| compound | case | functional | remark | isotropic ¹¹B hyperfine coupling a [MHz] | axial ¹¹B hyperfine coupling b (A∥ = a + 2b) [MHz] |
|---|---|---|---|---|---|
| c-BN | nitrogen-on-boron antisite defect, charge +1, spin 1/2, about C3v symmetry, nucleus: B with 4 N at 1.51 to 1.57 Å, 1.51 Å from the atom with the most spin, mean of 3 alike | r2SCAN on HSE06 geometries | in a test radical the isotropic part was over 25% off the all-electron value | -19.2 | 2.41 |